Computed values

interstitial H atom beneath the Ru(0001) surface, hydrogen overlayer of 15.7 atoms/nm² (9 per cell), most loosely bound atom at its most stable interstitial site 2.15–4.3 Å deep, others left adsorbed
functional: r2SCAN+rVV10 on rescaled rev-vdW-DF2 geometries
remark: the same calculation in rev-vdW-DF2 missed its lab check on pure metals
relative energy (on-surface hydrogen taken as zero): 0.88 eV

amorphous mixed oxide of indium, gallium and zinc in the atomic proportions 1:3:6, O atom (bonded to 1 In and 2 Zn; 2.22 Å from the defect) at interstitial H (charge +1; as a hydroxyl; nearest metals Zn at 2.5 Å, In at 2.5 Å, Zn at 2.8 Å, In at 2.8 Å and Zn at 2.8 Å)
functional: LAK on r2SCAN geometries
remark: such values missed their lab check; a learned potential made the glass; the sign means little, as η is near 1
¹⁷O quadrupole coupling constant (C_Q): -3.50 MHz

Al-terminated C2/m CuAl(001) with one adsorbed Cl atom per cell, cut with its top layer 0.22 Å above the next (Al) layer, termination variant 1, 146 Å² surface cell, cell with β = 125°
functional: LAK + Boltzmann transport
remark: the same calculation in r2SCAN missed its lab check on pure metals; the bare face reconstructs in this cell
diffusivity of surface scattering, 1 - p (0 if perfectly specular): 0.604
⟨Δρ·d⟩ per surface, average over current directions, thick film: 14.20 μΩ cm nm
dρ/d(1/t) per surface in the thick-film limit, J ∥ [010]: 10.22 μΩ cm nm
dρ/d(1/t) per surface in the thick-film limit, J ∥ [100]: 18.17 μΩ cm nm
diffuse scattering cross section per defect: 4.8 Å²
defect contribution to resistivity times film thickness, relative to the clean surface and normalized to 1 defect/nm²: 1.13 μΩ cm nm

Si₂H₆ adsorbed on the Si-terminated NbSi₂(101̄2) surface
functional: detailed balance with unit sticking on rev-vdW-DF2
remark: this method missed its lab check on binding energies; some starts fell apart, so it may be short-lived
log10(k_des/s⁻¹) at 200 °C: 6.3
log10(k_des/s⁻¹) at 300 °C: 8.1
log10(k_des/s⁻¹) at 400 °C: 9.3

the reaction Ta(N(CH3)2)4(NH2)* → Ta(HN(CH3)2)(N(CH3)2)3(NH)* on N-terminated ε-TaN(10-11)
functional: harmonic transition-state theory on r2SCAN+rVV10//rev-vdW-DF2
remark: the same calculation in rev-vdW-DF2 missed its lab check on barriers
log10(k1/s⁻¹), forward step, T = 200 °C: 1.8
log10(k1/s⁻¹), forward step, T = 300 °C: 3.6
log10(k1/s⁻¹), forward step, T = 400 °C: 4.9
300 °C reverse rate constant, log10(k/s⁻¹): 0.4

α-quartz silicon dioxide, B–P defect pair (B_{Si}–P_{Si}), charge state 0, C1 symmetry
functional: RPBE at r2SCAN's lattice
mean B–O distance (defect B to 3 O neighbours): 1.389 Å
d_min(P–O) at the defect: 1.478 Å

the transition state of the gas-phase reaction WF6 + SiH3OSiOSiH3 → W(SiF(OSiH3)2)F5, singlet path; second reactant: a molecular model of a twofold Si, which is a silylene; surface modeled: silica
functional: ωB97X-D3(BJ)
W···F separation in the bond undergoing cleavage: 1.93 Å
breaking-bond W-F MBO: 0.85
W···Si separation in the nascent bond: 2.59 Å
MBO(W···Si) for the bond being formed: 0.78
Si···F separation in the nascent bond: 2.54 Å
MBO(Si···F) for the bond being formed: 0.10

[RuO₃(OH)₂]2- in aqueous media, trigonal bipyramidal, triplet
functional: ωB97M-V/SMD//B3LYP-D4 with no outer waters
minimum Ru=O Wiberg bond order: 1.23
highest Wiberg bond index between ruthenium and an oxo oxygen: 1.24
bond order between ruthenium and coordinated OH⁻ from Wiberg analysis: 0.41